{"formula": "Mg4Zn3O7", "sg": "C2/m, no. 12", "case": "ordered, space group C2/m, 52% unlike pairs", "xc": "MACE-MPA-0 (machine-learned potential)", "lowest optical phonon at the zone centre (negative if imaginary) [cm⁻¹]": 122.1}